First-principles data

HSE06 predicts that a (1 0 1)-oriented La₄YAu₅ surface (P4/mmm, tetragonal) (film 14.4 angstroms in thickness) has a computed band gap of 0.00 eV.
HSE06 predicts that a (11-20)-oriented SrLaZn₂Si₂ surface (P-3m1, trigonal) (film 6.3 angstroms in thickness) has a density of states within about 0.2 eV of the Fermi level of 0.307 states/eV per atom.